Simulation summary

crystal  symmetry  system  theory  remark  isotropic hyperfine parameter a for ¹⁷O [MHz]  anisotropic ¹⁷O hyperfine coupling constant b (A∥ = a + 2b) [MHz]  ¹⁷O quadrupole coupling constant [MHz]  asymmetry of the EFG tensor  integrated spin magnetization in the atom's Voronoi volume [electrons]  atomic s spin population ρs (PAW sphere) [electrons]
alpha-quartz silica  P3_221  Si-site P complexed with Si-site P (P_Si–P_Si), charge +1, spin 1/2, about C1 symmetry, nucleus: O with 1 P at 1.56 Å and 1 Si at 1.65 Å, 1.56 Å from the atom with the most spin  HSE06  this charge is never the stable one  -28.6  -7.68  -7.75  0.28  0.042  0.003